Calculated properties

- dication [Ce(CH3O3S)(H2O)8]²⁺ in water, tricapped trigonal prismatic, doublet, ligand bound by 1 sulfuryl O; ligand, in any protonation state: methanesulfonate: B3LYP-D4/C-PCM with no outer waters bond length Ce–O(sulfuryl) 2.572 Å, shortest cerium–water bond length 2.587 Å, maximum Ce–O(water) bond length 2.617 Å